Computed values

r²SCAN predicts that enargite-type Cu₃PS₄ (remark: doubtful: it includes the strain energy of another functional's geometry) has a formation energy of -0.39 eV per atom.

PET-OMat-S (machine-learned potential) predicts that a two-dimensional crystal of ZnCdP₂S₆ (ε_biax = +1% in plane) has an energy relative to the unstrained cell of 1.605 meV/atom and a mean in-plane stress, positive in tension of 0.767 N/m.